| compound | space group | case | functional | formation energy of the most stable exchange antisite pair [eV] |
|---|---|---|---|---|
| ZrTaN₃ | #62 | - | DFT-HSE06 | 0.72 |
| Zr₆PtSb₂ | #189 | - | DFT-r2SCAN | 1.80 |
| LiSnTe2 | C2/c | - | DFT-r2SCAN | 0.07 |
| Nb5InC2 | Immm | - | DFT-r2SCAN | 2.59 |
| GdHfRh₂ | #123 | - | DFT-r2SCAN | 0.80 |
| Heusler Co₂MnSn | - | elements: metals | DFT-r2SCAN | 0.79 |
| YNbRu2 | P4/mmm | - | DFT-r2SCAN | 0.98 |
| Tl₂Pd₃S₄ | #69 | - | r2SCAN+rVV10 | 2.43 |